Simulation summary

Formula  Space group  System  lab value  Method  Remark  Result
Pd₂₉Se₄  P4mm, tetragonal  -  -  r2SCAN+rVV10  the magnetic order is undecided  largest site-resolved magnetic moment 0.46 Bohr magnetons; saturation magnetic polarisation Js 0.16 T; unsigned degree of spin polarisation at EF 53 %; FM stabilisation energy against the most favourable competing order 0.0 meV per magnetic atom
ZnNb₅S₁₂  P2/c, monoclinic  -  -  optB88-vdW  -  density ρ 4.24 g/cm^3; E_hull (compound itself excluded from the hull) 119 meV per atom; electronic density of states at the Fermi level N(EF) 0.58 per eV per atom
CaSn₂O₄  Imma, orthorhombic  -  -  DFT (r2SCAN)  -  magnetization M 0.00 Bohr magnetons per atom
Rb₁₁Cu₄Nb₅Te₂₀  P1, triclinic  -  -  r2SCAN+rVV10  -  volume per atom 38.2 Å3/atom
RhPdIn₂(110) slab  Fm3̄m, cubic  -  -  DFT (r2SCAN)  on (110), nearest to Rh  energy barrier for dissociating gaseous H₂ on the surface (r²SCAN) 0.15 eV
NaZr₆Co₄As₇  P3m1, trigonal  -  -  DFT (r2SCAN)  -  magnetization M 0.00 Bohr magnetons per atom
AlTiAsO₆  P321, trigonal  -  -  hybrid DFT (HSE06)  -  low-frequency dielectric constant 21.8
CdZn₂BeS₄  Pmn2₁, orthorhombic  -  -  DFT (r2SCAN)  -  formation energy from the elements -0.98 eV per atom
orthorhombic BaSi₂  Pnma, orthorhombic  -  band gap 1.3 eV (orthorhombic BaSi2 type, 300 K, indirect)  HSE06 with spin-orbit coupling  -  calculated band-gap energy 1.28 eV
RePt₂  Immm, orthorhombic  -  -  DFT (r2SCAN)  -  shear modulus 158 GPa; Young's modulus (Y) 409 GPa
CsPb₅ScO₁₂  C2/m, monoclinic  -  -  hybrid DFT (HSE06)  -  calculated band-gap energy 1.95 eV
MnTi₂O₆(310) slab  Pbcn, orthorhombic  on: anion  -  r2SCAN+U  -  E_ads(H) on an anion -1.81 eV
Ti₂AgN(0001) slab  P3̄m1, trigonal  slab: large  -  RPBE  -  RPBE adsorption energy of H 0.30 eV
Sr2HfO4  Pbca  interstitial Ni  -  the study of a defect (r2SCAN, against HSE06's band edges)  -  defect formation energy for a midgap Fermi level, minimized over the allowed atomic chemical potentials 2.52 eV; mid-gap formation enthalpy ΔHf of the Ni interstitial (Δμ_Ni = 0 relative to the element) 2.52 eV
BaCuSi(112) slab  Immm, orthorhombic  -  -  DFT (r2SCAN)  -  electron work function 2.75 eV
Sc₂SiSb  Cmcm, orthorhombic  -  -  DFT (PBEsol)  -  magnetization M 0.00 Bohr magnetons per atom
K₂₇Li₅Si₃₂  P1, triclinic  -  -  hybrid DFT (HSE06)  -  formation energy from the elements -0.09 eV per atom
K₅CuO₂Se  P4/mmm, tetragonal  -  -  HSEsol  -  calculated lowest direct bandgap 2.66 eV; calculated Eg (with SOC) 2.58 eV; density ρ 2.58 g/cm^3; E_hull (compound itself excluded from the hull) -20 meV per atom
Ir₂B  Pnnm, orthorhombic  -  -  DFT (r2SCAN)  -  shear modulus 78 GPa; Young's modulus (Y) 216 GPa
K₂Se  Pnma, orthorhombic  As replacing Se  -  r2SCAN, against HSE06's band edges  -  depth of the donor charge transition level from the CBM 2.00 eV; acceptor level above the VBM 1.90 eV; trap depth of the deepest defect level, relative to the nearest band edge 0.98 eV; peak position of the acceptor luminescence band 1.37 eV; classical energy barrier to non-radiative capture at the defect 0.88 eV
Na₂NbSbO₆  R3, rhombohedral  -  -  DFT (r2SCAN)  -  formation energy from the elements -2.22 eV per atom
Bi₄MgS₇  C2/m, monoclinic  -  -  r2SCAN+rVV10  -  magnetization M 0.00 Bohr magnetons per atom
CsTi₁₈Ru₂Bi₈O  P3̄m1, trigonal  -  -  r2SCAN+rVV10  the magnetic order is undecided  magnetization M 0.00 Bohr magnetons per atom
Na₃La₈CuNb₄O₂₄(011̄) slab  P1̄, triclinic  -  -  DFT (r2SCAN)  -  surface energy γ 0.97 J m⁻²